First-principles data

HSE run on α-quartz GeO2, Co dopant on a Ge site (Co_Ge) (remark: this charge state isn't settled) finished: nearest-neighbour Co–O distance, charge state +3 = 1.73 Å, Δr(Co) from the lattice site, q = +3 = 1.93 Å, nearest-neighbour Co–O distance, charge state 0 = 1.76 Å, Δr(Co) from the lattice site, q = 0 = 0.03 Å, nearest-neighbour Co–O distance, charge state -1 = 1.83 Å, Δr(Co) from the lattice site, q = -1 = 0.06 Å
rev-vdW-DF2//r²SCAN+rVV10 run on hydroxylated rutile SnO2(110) with 4.7 terminal and 4.7 bridging OH groups per nm², reaction O-H* + InCp → O-In* + CpH (first ligand exchange), 1.29 nm² cell (remark: not checked against measurements; sensitive to the slab's thickness) finished: reaction energy after desorption of the gaseous product, relative to the separated reactants = -0.39 eV, energy change from separated reactants to products still adsorbed on the surface = -0.79 eV, energy required to desorb the gaseous product = 0.40 eV
r²SCAN+rVV10 + harmonic transition-state theory on rescaled rev-vdW-DF2 geometries and vibrations run on inward hopping of N at the Sc termination of ScSi(010), axes c < a < b, 1.7 N atoms/nm², from its most stable site on the surface to that up to 2.15 Å deep (remark: not checked against measurements; run without spin, though it may be magnetic) finished: log₁₀[k(200 °C)/s⁻¹] = -5.0, log₁₀[k(300 °C)/s⁻¹] = -1.9, log₁₀[k(400 °C)/s⁻¹] = 0.3
r²SCAN with HSE06 band edges run on HfSiO4 in I41/amd, Fe on Si's site (remark: such peaks were too low in GaN; this method missed its lab check on levels) finished: emission maximum assuming radiative electron capture by a center of charge 0 = 3.69 eV
r²SCAN on HSE06 geometries run on alpha-Al2O3 in No. 167, Ge–C complex (Ge_Al–C_Al), charge -1, spin 1/2, about C3 symmetry, nucleus: Al with 6 O at 1.89 to 1.94 Å, 2.95 Å from the atom with the most spin (remark: this charge is never the stable one; the isotropic part lacks core polarization) finished: a_iso(²⁷Al) = -12.8 MHz, axial part b of the aluminum-27 hyperfine interaction (A∥ = A_iso + 2b) = 1.00 MHz
LAK ΔSCF on r²SCAN geometries run on amorphous Ga-Zn oxide (Ga:Zn = 1:1), Zn atom (with a share of the trapped electrons; neighbours O at 1.92, 2.04 and 2.37 Å; nearest metal Ga at 2.51 Å; 3.38 Å from the defect) at interstitial H (charge -1; as a hydroxyl; nearest metals Zn at 2.5 Å, Ga at 2.5 Å, Zn at 2.5 Å, Ga at 2.6 Å and Ga at 3.0 Å) (remark: not checked against measurements; a learned potential made the glass; metals trap two of the electrons; includes a lasting rearrangement of the glass; without the cell's charged background, about 0.2 eV higher per unit of positive charge) finished: Zn 2p core-level shift (CLS) from the mean Zn binding energy in the pristine film = -0.03 eV
r²SCAN+rVV10 with HSE06 band edges run on sphalerite-type CdTe, As dopant on a Te site (As_Te) (remark: a further charge may be stable; this method missed its lab check) finished: highest thermodynamically stable charge state = 0.00 e, lowest stable defect charge state = -1 e
rev-vdW-DF2 with HSE06 band edges run on Pb2ZrTiO6 in R3m, interstitial Pt, with the pure elements as reservoirs (remark: a lower state may be missing; not checked against measurements) finished: energy of defect formation with the Fermi level at the gap centre = 2.81 eV, preferred defect charge q with the electron chemical potential at mid-gap = 2 e